hafnium vanadium selenide HfVSe₄ (space group No. 164), 2/2 superlattice; MGGAC; electronic DOS in a window of about ±0.4 eV centered on the Fermi energy: 0.343 states/eV per atom; spin polarization near the Fermi level: 72.15 %; max. atomic spin moment ms: 1.515 μB
Ba₂CrWNi₂As₄ (space group No. 21), 2/2 superlattice; r²SCAN; electronic DOS in a window of about ±0.4 eV centered on the Fermi energy: 0.496 states/eV per atom; spin polarization near the Fermi level: 19.90 %; max. atomic spin moment ms: 3.076 μB
intermetallic PtAg₃ (space group No. 221); DFT-LDA (remark: doubtful); electronic DOS in a window of about ±0.4 eV centered on the Fermi energy: 0.308 states/eV per atom
intermetallic AgAuCu₄ (space group No. 38), 1/1 superlattice; DFT-LDA; electronic DOS in a window of about ±0.4 eV centered on the Fermi energy: 0.282 states/eV per atom
intermetallic VMoNi₄ (space group No. 59), 2/2 superlattice; HSE12s; electronic DOS in a window of about ±0.4 eV centered on the Fermi energy: 0.517 states/eV per atom
HfZrTeSe (space group No. 6), 1/1 superlattice; LAK; electronic DOS in a window of about ±0.4 eV centered on the Fermi energy: 0.341 states/eV per atom
Cr4Fe2AlGa (space group Pmmn), 2 + 2 superlattice; GGA-PBEsol; electronic DOS in a window of about ±0.4 eV centered on the Fermi energy: 0.828 states/eV per atom
In2SbAs (space group P4/mmm), 1 + 1 superlattice; HSE; electronic DOS in a window of about ±0.4 eV centered on the Fermi energy: 0.468 states/eV per atom
intermetallic Zr₂PdAuGa₂ (space group No. 164), 2/2 superlattice; HSE; electronic DOS in a window of about ±0.4 eV centered on the Fermi energy: 0.420 states/eV per atom; modulus of rigidity (Hill average): 59.69 GPa; Young's modulus (Voigt–Reuss–Hill average): 155.8 GPa; νH: 0.305; polycrystalline longitudinal sound velocity: 4.666 km s⁻¹; polycrystalline shear wave velocity: 2.470 km s⁻¹
A15 Cr₃Si; rSCAN; electronic DOS in a window of about ±0.4 eV centered on the Fermi energy: 0.645 states/eV per atom
molybdenum arsenide MoAs₂ (space group No. 12); GGA-PBEsol; electronic DOS in a window of about ±0.4 eV centered on the Fermi energy: 0.386 states/eV per atom
L12 TaRh₃ (space group No. 221); OFR2; electronic DOS in a window of about ±0.4 eV centered on the Fermi energy: 0.588 states/eV per atom